First-principles data

Calculations on bcc Fe [Im-3m] with PBE yield a bulk modulus of 183 GPa. As measured, it has a bulk modulus of 169.8 GPa (293 K, soft iron).

Calculations on rhombohedral magnesium germanium nitride (MgGeN2) [R3m] (15 GPa) with PBE yield a lowest optical phonon at the zone centre (negative if imaginary) of 140.3 cm⁻¹.